Calculated properties

compound, symmetry, case, measured, functional, remark, result
InAgGeO4, I-4, -, -, TASK, -, calculated electronic band gap 1.88 eV
Cu8Co, I4/mmm, at the lattice parameters of CoNi8, -, r²SCAN, -, lowest zone-center optical phonon frequency (negative if imaginary) 167.8 1/cm
Ba2P, I41/amd, on the lattice of Sr2P, -, LDA, -, density of states within about 0.2 eV of the Fermi energy 0.671 states/eV per atom
bcc Li, -, -, -, rev-vdW-DF2, -, density of states within about 0.4 eV of the Fermi energy 0.488 states/eV per atom
1T-PdSe2, -, uniaxially strained by -1% along [0001], -, WC, -, density of states within about 0.2 eV of the Fermi energy 0.418 states/eV per atom; average electron speed at the Fermi level 5.188 10⁵ m/s
PdNiSn4, P4/mmm, -, -, PBEsol, -, density of states within about 0.2 eV of the Fermi energy 0.427 states/eV per atom; VRH shear modulus G 25.57 GPa; Hill Young's modulus E_H 70.26 GPa; elastic modulus C11 123.8 GPa; elastic modulus C12 78.41 GPa; elastic modulus C13 76.07 GPa
TaSe2, R-3m, +1% equibiaxial strain in (0001), -, r2SCAN+D3(BJ), -, density of states within about 0.2 eV of the Fermi energy 0.566 states/eV per atom; average electron speed at the Fermi level 4.809 10⁵ m/s; strain energy per atom 2.299 meV/atom; direction-averaged in-plane stress σ_ip (positive for tension) 1.544 GPa
PbSrC4N4S4, C2, -, -, DD-r2SCANH, -, calculated electronic band gap 4.84 eV
ZnGa4As4S, R3m, -, -, PBEsol, -, lowest zone-center optical phonon frequency (negative if imaginary) 42.29 1/cm
Mn2As5P3, P1, -, -, SevenNet-l3i5 (machine-learned potential), -, mean atomic volume 17.3 Å^3/atom
Al4Nb3Ti, Pm, -, -, r2SCAN-L, -, density of states within about 0.4 eV of the Fermi energy 0.620 states/eV per atom; energy relative to the composition-weighted average of TiAl and NbAl in their Pnma forms -1.986 meV/atom
RbK2TeF, P4/mmm, -, -, SevenNet-0 (machine-learned potential), -, lowest zone-center optical phonon frequency (negative if imaginary) 49.47 1/cm
SnB2TiS6, R-3, "ε_biax = +1% in the (0001) plane, all other strains zero", -, r²SCAN, without LO-TO splitting, highest phonon wavenumber at q = 0 (without LO–TO splitting) 799 1/cm
LiZnAs, P63mc, -, LiZnAs (F-43m): band gap 1.51 eV, HSE06, -, calculated direct band gap 1.390 eV
Zn3Mg2S2Se3, R3m, -, -, PET-OMat-S (machine-learned potential), -, elastic modulus C44 19.42 GPa; Voigt-Reuss-Hill Poisson ratio ν_VRH 0.313; isotropic aggregate V_P 4.700 km/s; transverse sound velocity v_t of the polycrystalline aggregate 2.452 km/s; Debye characteristic temperature from elastic data 285.3 K
SnGe3S2Se2, R3m, -, -, HSE12s, doubtful: it relaxed to a cell whose proportions differ from the given one's by over 8%, mean atomic volume 23.4 Å^3/atom